HSE06 gives the (110) surface of AgSn4Sb5 [I4/mmm] (12.0 Å film) (remark: doubtful) a density of states within about 0.2 eV of the Fermi energy of 0.360 states/eV per atom. HSE06 predicts that the (10-10) surface of Sc3Pt2Ag3 [P-62m] (6.3 Å film) (remark: doubtful) has a density of states within about 0.2 eV of the Fermi energy of 0.534 states/eV per atom. LDA gives the (11-20) surface of LiSrZnF6 [P312] (7.7 Å film) a density of states within about 0.2 eV of the Fermi energy of 0.883 states/eV per atom. LDA predicts that the (101) facet of NiRu4Y5 [No. 123] (slab thickness = 6.6 Å) has a density of states within about 0.2 eV of the Fermi energy of 1.018 states/eV per atom. LDA predicts that the (100) surface of NiAuSn2 [Pmmn] (7.7 Å film) has a density of states within about 0.2 eV of the Fermi energy of 0.566 states/eV per atom. r2SCAN predicts that the (110) facet of D03 Fe3Ge (slab thickness = 8.0 Å) has a density of states within about 0.2 eV of the Fermi energy of 0.730 states/eV per atom, a spin polarisation of the electronic states near the Fermi level of -43.74 % and a maximum local spin moment of 2.905 μB. LDA gives the (100) facet of PdNb2 [No. 140] (slab thickness = 9.5 Å) a density of states within about 0.2 eV of the Fermi energy of 1.196 states/eV per atom. PBEsol gives the (010) facet of ordered Hf0.5Zr0.25Ti0.25N [No. 12] (slab thickness = 4.7 Å) a density of states within about 0.2 eV of the Fermi energy of 0.616 states/eV per atom.